CaTe2Br (Cmcm) by DFT-LDA => crystal density 5.60 g/cc, DOS at the Fermi level 0.17 per eV per atom
Mg3Ir4Ge (Im-3m) by DFT (r2SCAN) => crystal density 13.32 g/cc, cohesive energy (E_coh) 5.11 eV atom⁻¹, DOS at the Fermi level 0.30 per eV per atom
CePdBi (F-43m) by r²SCAN+rVV10 => crystal density 9.51 g/cc, signed distance to the hull of all other phases (positive above) -72 meV atom⁻¹, cohesive energy (E_coh) 4.78 eV atom⁻¹
CsMnAs (P4/nmm) by r²SCAN+rVV10 => crystal density 5.16 g/cc, signed distance to the hull of all other phases (positive above) -134 meV atom⁻¹, cohesive energy (E_coh) 3.11 eV atom⁻¹
BaNb2O5 (I-4m2) by DFT (r2SCAN) => crystal density 6.48 g/cc, cohesive energy (E_coh) 6.61 eV atom⁻¹, DOS at the Fermi level 0.207 per eV per atom
ThSi2-type barium digermanide by DFT (PBE) => crystal density 5.45 g/cc, signed distance to the hull of all other phases (positive above) 26 meV atom⁻¹, cohesive energy (E_coh) 3.64 eV atom⁻¹, DOS at the Fermi level 0.40 per eV per atom [observed: density = 5.6 g/cm³ (alpha-ThSi2 type, high-pressure phase, measured density)]
magnesium wolframate (MgWO4) (C2/m) by r²SCAN+rVV10 => crystal density 5.67 g/cc, signed distance to the hull of all other phases (positive above) 70 meV atom⁻¹, cohesive energy (E_coh) 6.23 eV atom⁻¹ [observed: MgWO4 (P2/c): density = 6.89 g/cm³]
Hg3O2Cl2 (P21/c) by r²SCAN+rVV10 => crystal density 8.61 g/cc, signed distance to the hull of all other phases (positive above) -2 meV atom⁻¹, cohesive energy (E_coh) 2.14 eV atom⁻¹ [observed: density = 8.53 g/cm³ (monoclinic, black form)]
Sr2UN3F (P21/c), spin-unpolarized by DFT (r2SCAN) => crystal density 6.48 g/cc, cohesive energy (E_coh) 5.38 eV atom⁻¹
SrPtO3 (Cmcm) by DFT (r2SCAN) => crystal density 8.82 g/cc, cohesive energy (E_coh) 4.92 eV atom⁻¹
AlTeI (Pnnm) by r²SCAN+rVV10 => crystal density 4.33 g/cc, signed distance to the hull of all other phases (positive above) 7 meV atom⁻¹, cohesive energy (E_coh) 3.21 eV atom⁻¹
Li2Pd (P6/mmm) by DFT (r2SCAN) => crystal density 4.82 g/cc, signed distance to the hull of all other phases (positive above) -23 meV atom⁻¹, cohesive energy (E_coh) 2.76 eV atom⁻¹, DOS at the Fermi level 0.23 per eV per atom
shcherbinaite (divanadium pentoxide) by r²SCAN+rVV10 => crystal density 3.50 g/cc, cohesive energy (E_coh) 5.94 eV atom⁻¹ [observed: density = 3.35 g/cm³ (orthorhombic, theoretical density), cohesive energy = 3802 kJ/mol (orthorhombic, atomization energy at 0 K)]
Tc3As7 (Im-3m) by DFT (r2SCAN) => crystal density 8.07 g/cc, signed distance to the hull of all other phases (positive above) 24 meV atom⁻¹, cohesive energy (E_coh) 4.12 eV atom⁻¹, DOS at the Fermi level 0.46 per eV per atom
Cs2AuP (Cmcm) by r²SCAN+rVV10 => crystal density 6.08 g/cc, signed distance to the hull of all other phases (positive above) -47 meV atom⁻¹, cohesive energy (E_coh) 2.82 eV atom⁻¹
BaZnPb (P63/mmc) by DFT (r2SCAN) => crystal density 6.87 g/cc, signed distance to the hull of all other phases (positive above) 19 meV atom⁻¹, cohesive energy (E_coh) 2.66 eV atom⁻¹, DOS at the Fermi level 0.14 per eV per atom
Li2MgSiSe4 (I-4) by DFT (r2SCAN) => crystal density 3.34 g/cc, signed distance to the hull of all other phases (positive above) 1 meV atom⁻¹, cohesive energy (E_coh) 3.59 eV atom⁻¹
disilver dimolybdate (Ag2Mo2O7) (P21) by r²SCAN+rVV10 => crystal density 5.85 g/cc, cohesive energy (E_coh) 5.07 eV atom⁻¹
HgPSe2S (P-1) by rev-vdW-DF2 => crystal density 5.67 g/cc, signed distance to the hull of all other phases (positive above) 10 meV atom⁻¹
K2SiAs2 (Ibam) by r²SCAN+rVV10 => crystal density 2.94 g/cc, signed distance to the hull of all other phases (positive above) -87 meV atom⁻¹, cohesive energy (E_coh) 3.14 eV atom⁻¹
ZrCoAl (Cmcm) by DFT (PBE) => crystal density 6.36 g/cc, signed distance to the hull of all other phases (positive above) 72 meV atom⁻¹, cohesive energy (E_coh) 5.38 eV atom⁻¹, DOS at the Fermi level 0.85 per eV per atom
MgIn2Br4 (Fd-3m) by DFT (r2SCAN) => crystal density 3.74 g/cc, signed distance to the hull of all other phases (positive above) 82 meV atom⁻¹, cohesive energy (E_coh) 2.78 eV atom⁻¹
half-Heusler TaFeSb (F-43m) by DFT (r2SCAN) => crystal density 11.52 g/cc, signed distance to the hull of all other phases (positive above) -55 meV atom⁻¹, cohesive energy (E_coh) 5.24 eV atom⁻¹
sodium hexafluorostannate(IV) (Na2SnF6) (I4/m) by r²SCAN+rVV10 => crystal density 2.96 g/cc, signed distance to the hull of all other phases (positive above) 53 meV atom⁻¹, cohesive energy (E_coh) 4.14 eV atom⁻¹ [observed: Na2SnF6 (tetragonal): density = 3.64 g/cm³]
NaPrF4 (P3) by r²SCAN+rVV10 => crystal density 5.04 g/cc, signed distance to the hull of all other phases (positive above) -3 meV atom⁻¹
LiLaTiO4 (P4/nmm) by DFT (r2SCAN) => crystal density 4.98 g/cc, signed distance to the hull of all other phases (positive above) 23 meV atom⁻¹, cohesive energy (E_coh) 6.39 eV atom⁻¹
Mg9Sc2O9N2 (I4/mmm) by DFT (r2SCAN) => crystal density 3.70 g/cc, cohesive energy (E_coh) 5.45 eV atom⁻¹
LaIr2Sn2 (I4/mmm) by DFT-LDA => crystal density 11.98 g/cc, DOS at the Fermi level 0.42 per eV per atom
K3BP2 (Immm) by r²SCAN+rVV10 => crystal density 1.82 g/cc, signed distance to the hull of all other phases (positive above) 17 meV atom⁻¹, cohesive energy (E_coh) 3.22 eV atom⁻¹ [observed: K3BP2 (monoclinic): density = 1.802 g/cm³ (single crystal, X-ray density)]
CaB8O6 (R-3m) by DFT (r2SCAN) => crystal density 2.47 g/cc, signed distance to the hull of all other phases (positive above) 267 meV atom⁻¹, cohesive energy (E_coh) 6.32 eV atom⁻¹
SrAg2H (P-6m2) by DFT (r2SCAN) => crystal density 6.30 g/cc, cohesive energy (E_coh) 2.65 eV atom⁻¹, DOS at the Fermi level 0.253 per eV per atom
NaLuW (NaLuW2O8) (I-4) by DFT (r2SCAN) => crystal density 7.83 g/cc, signed distance to the hull of all other phases (positive above) 6 meV atom⁻¹, cohesive energy (E_coh) 6.39 eV atom⁻¹